Formula  Space group  Case  Method  Remark  Result  lab value
tetragonal SrScNiAs2  No. 119  -  r²SCAN+rVV10  -  formation energy -1.05 eV/atom  -
tetragonal Ta4Pd  No. 139  -  HSE12s  -  lowest ω_opt(Γ) (< 0 if imaginary) 88.66 cm-1  -
monoclinic Ga2Se3 (gallium sesquiselenide)  No. 8  -  r2SCAN  -  formation energy -0.70 eV/atom  Ga2Se3 (phase not stated): formation enthalpy = -0.841 eV/atom (298 K, emf cell)
rhombohedral BaPdH2  No. 166  -  HSE06  -  calculated band gap 1.58 eV  -
Pt2GeSi  Fm-3m  -  SCAN+rVV10  -  DOS near EF (about ±0.2 eV) 0.332 states/eV per atom; mean Fermi speed 9.778 10⁵ m/s  -
orthorhombic YPt2Pd  No. 65  -  BEEF-vdW  -  atomic volume 17.9 Å³/atom  -
face-centered cubic palladium  -  +3.6% uniaxial deformation along [110]  r2SCAN  -  resistivity ρ at 300 K 9.5 μΩ-cm  unstrained Pd (fcc, Fm-3m): resistivity = 10.5 μΩ cm (273 K, conductivity)
tetragonal ScZn2Al  No. 123  -  PET-OMat-S (machine-learned potential)  -  formation energy -0.34 eV/atom  -
MgCd7SSe7  P3m1  -1% biaxial strain in the (0001) plane  PBEsol  -  lowest ω_opt(Γ) (< 0 if imaginary) 16.78 cm-1  -
trigonal In5GaSe3S3  No. 156  (0001)-plane biaxial strain: +1.5%  LDA  -  total energy per atom referenced to zero strain 3.392 meV per atom; mean in-plane normal stress in the tension-positive convention 1.355 GPa  -
trigonal SrMg2PAs  No. 156  -  GLLB-SC  -  calculated lowest direct bandgap 3.413 eV  -
monoclinic Sc2Li  No. 11  -  r²SCAN+D3(BJ)  -  DOS near EF (about ±0.4 eV) 1.243 states/eV per atom  -
orthorhombic MgHfZnGa  No. 47  (010)-plane biaxial strain: +0.75%  AM05  -  calculated band gap 0.00 eV  -
trigonal AlB3P2As2  No. 156  -  r2SCAN  without LO-TO splitting  maximum zone-center phonon frequency (no LO-TO splitting) 744 cm-1  -
Hg4SSeTe2  R-3m  at 1.5 GPa  HSE06  -  calculated band gap 0.00 eV  -
cubic HfS2 (hafnium(IV) sulfide)  No. 205  -  LDA (VWN)  doubtful: it includes the strain energy of another functional's geometry  total energy relative to the octahedrally coordinated 1T polytype 248.9 meV per atom  -
monoclinic InAl3Ga3P4Sb3  No. 8  (001)-plane biaxial strain: -3%  PBEsol  -  atomic volume 23.4 Å³/atom  -
monoclinic SnMo2S5Se  No. 8  (001)-plane biaxial strain: -3%  LDA  doubtful  total energy per atom referenced to zero strain 13.31 meV per atom  -
cubic FeSi2 (iron disilicide)  No. 225  +3.6% biaxial strain in (001), no Poisson relaxation  HSE06  -  calculated band gap 0.00 eV  unstrained FeSi2 (β, orthorhombic, Cmce): band gap = 0.87 eV (298 K, direct)
monoclinic Ca6SeSTe4  No. 12  -  PET-MAD-S 1.6 (machine-learned potential)  -  B0 44 GPa  -
cubic Pt (platinum)  No. 225  -  r2SCAN  -  DOS near EF (about ±0.2 eV) 1.783 states/eV per atom; mean Fermi speed 4.294 10⁵ m/s; polycrystalline shear modulus in the Voigt-Reuss-Hill approximation 52.57 GPa; polycrystalline Young's modulus (Hill) 148.2 GPa; c11 332.5 GPa; c12 245.2 GPa  shear modulus = 64 GPa (approximate, sample dependent), Young's modulus = 173 GPa (fcc, 293 K), C11 = 347 GPa (fcc), C12 = 250.7 GPa (single crystal, 300 K)
orthorhombic Ag2CdGeS2Se2  No. 42  -  HSE06  -  calculated band gap 1.14 eV  -
Tl2GeClBr3  Immm  -  AM05  -  atomic volume 33.0 Å³/atom  -
delafossite silver gallate  No. 166  +1% uniaxial deformation along [11-20]  r2SCAN  -  lowest ω_opt(Γ) (< 0 if imaginary) 80.91 cm-1  -
rhombohedral InGaN2  No. 160  -  PBEsol  -  unit-cell parameter a 3.349 angstrom; cell parameter along the c axis 33.12 angstrom; crystallographic density Dx 6.585 g cm⁻³; mean NN distance 2.010 angstrom  -
zircon-type ScAsO4  I41/amd  -  r²SCAN0  -  calculated band gap 7.13 eV  -
trigonal TaMo3Se7Te  No. 156  external pressure of 1.5 GPa  HSE06+D3(BJ)  -  atomic volume 19.3 Å³/atom  -
SbAlO3  R3m  -  r²SCAN+D3(BJ)  -  atomic volume 11.2 Å³/atom  -
triclinic GaPOS3  No. 1  -  HSE06  -  calculated band gap 4.23 eV  -
monoclinic LaLuSi2O7  No. 5  at the lattice parameters of YLuSi2O7  sX-LDA  -  calculated band gap 6.37 eV  -
rhombohedral Ga5P4Sb  No. 160  external pressure of 6 GPa  PBEsol  without LO-TO splitting  maximum zone-center phonon frequency (no LO-TO splitting) 399 cm-1  -
tetragonal Cs3AuCl2  No. 139  -  WC  -  average electron effective mass 0.47 m₀  -